First-principles data

formula & symmetry & system & method & remark & result \\
\hline
Ba2HfSSeTe2 & Immm, #71 & -0.8% equibiaxial strain in (010) & r2SCAN & - & average volume per atom 32.2 Å³ per atom \\
BaCu2O3 & Cmmm, #65 & +1% equibiaxial strain in (001) & HSE06 & - & calculated energy gap 0.00 eV \\
MgMnO6Te & P312, #149 & - & PBEsol+DMFT & not the ground state & long-time d-shell moment in the paramagnet (maximum over sites) 2.955 μB; largest unscreened (instantaneous) d-shell local moment 3.156 μB \\
AlGaMg6 & P4/mmm, #123 & - & r2SCAN & - & average volume per atom 20.3 Å³ per atom \\
InMg4PdPt2 & R-3m, #166 & using the Mg4Pt2PdAg cell parameters & PBEsol & - & average DOS within approximately ±0.2 eV of the Fermi level 0.266 states/eV per atom; G_VRH 40.54 GPa; Young's modulus E in the Hill approximation 109.6 GPa; second-order elastic constant C11 206.1 GPa; second-order elastic constant C12 94.16 GPa; second-order elastic constant C13 68.76 GPa \\
LaAuCdAs2 & P3m1 & - & HSE06 & doubtful & calculated direct gap Eg,dir 0.606 eV \\
ScO2 & C2/m & +2.4% biaxial strain in the (001) plane & r2SCAN & - & me* 1.69 m_0 \\
Co2Cu3Pt2 & C2/m, #12 & +0.75% equibiaxial strain in (001) & MACE-MPA-0 (machine-learned potential) & - & average volume per atom 13.1 Å³ per atom \\
Ir2Ni4In2C & P4/mmm & - & rSCAN & - & average DOS within approximately ±0.2 eV of the Fermi level 0.382 states/eV per atom \\
Ir2W & C2/m, #12 & - & HSE06 & - & enthalpy of formation -0.24 eV/atom \\
Bi2Fe & I4/mcm, #140 & parallel spin alignment & rev-vdW-DF2 & - & calculated energy gap 0.00 eV \\
CoEuZn3 & Pm-3m, #221 & under 15 GPa & mBEEF & doubtful & average volume per atom 16.7 Å³ per atom \\